Calculated properties

| Compound | Symmetry | System | Functional | V/N [A^3/atom] |
|---|---|---|---|---|
| Ca2ZrTiO6 | Pmm2 | - | DFT-PBE | 13.8 |
| FeTeS | P21/c | +2% uniaxial strain parallel to [010] | PET-OMAD-S (machine-learned potential) | 16.9 |
| Cs2SnGeBr3Cl3 | Pmmm | - | DFT-PBEsol | 33.0 |
| SnGeS2 | Cmc21 | - | rev-vdW-DF2 | 23.2 |